Calculated properties

formula; symmetry; functional; remark; result
B4 Co2 Mo1; Immm; r2SCAN; not checked against measurements; "square of the intraband plasma energy along the a axis 14.8 eV²; ħ²ω_p² (Drude, E ∥ b) 21.1 eV²; cc component of the squared intraband plasma frequency, (ħω_p,cc)² 11.1 eV²"
C14 YOs2; -; RPBE; "not checked against measurements; the lattice has imaginary phonons at 295 K in one or more functionals"; "square of the intraband plasma energy along the a axis 12.4 eV²; cc component of the squared intraband plasma frequency, (ħω_p,cc)² 22.7 eV²"
WNi4; I4/m; RPBE; not checked against measurements; "square of the intraband plasma energy along the a axis 7.63 eV²; cc component of the squared intraband plasma frequency, (ħω_p,cc)² 13.8 eV²"